Q: What does rVV10 give for a calcium substitutional on zirconium (Ca_{Zr}) in CdI2-type zirconium(IV) telluride (1-in-9 replacement) (remark: doubtful)?
A: The average DOS within approximately ±0.4 eV of the Fermi level is 0.321 states/eV per atom.